Simulation summary

a parallel bilayer of HfSe2 sliding from AbC AbC to AbC BcA stacking (bottom-up stacking notation, uppercase anions) was studied in optB86b-vdW (remark: not checked against measurements; sensitive to the choice of valence shells), where its interlayer binding energy (in AbC AbC stacking) equals 22.64 meV/Å², its sliding barrier (out of AbC AbC stacking) equals 34.54 meV per unit cell, its sliding barrier per area (out of AbC AbC stacking) equals 2.869 meV/Å², its sliding barrier (out of AbC BcA stacking) equals 2.97 meV per unit cell and its peak interlayer shear stress (out of AbC AbC stacking) equals 522 MPa.

A surface Si atom (bonded to Si, and to 2 F and N of the adsorbate; 1.2 Å above the adsorbate-free surface's top heavy atom) beside reacted NF3 (split into FN (on Si) and 2 × F (on Si)) on Si(100)-(2×1), with one H on each dimer atom (coverage 0.85 per nm²) was studied in r²SCAN on r²SCAN+rVV10 geometries (remark: other products may be lower), where its Si Bader charge (ground state) equals 2.26 e and its net Bader charge of the core-ionized silicon atom, core-hole charge included equals 2.08 e.